DFT-r2SCAN gives the (101) face of PdPb2 intermetallic (I4/mcm) (6.7 Å film) an electronic density of states near the Fermi level (within about 0.2 eV) of 0.724 states/eV per atom.